DFT results

With r2SCAN, we obtain for a pair made of a H interstitial defect and Fe incorporated on the Ga sublattice in β-gallium oxide in C2/m (6-fold O-coordinated Ga site, mean distance 2.00 Å, total magnetic moment 4 μB for q = +2 and 5 μB for q = +1) (remark: the pair isn't bound at some charges; the host also self-traps holes; such energies were too low in their lab check) a vertical photoionization energy (hole release from charge +2) of 1.26 eV.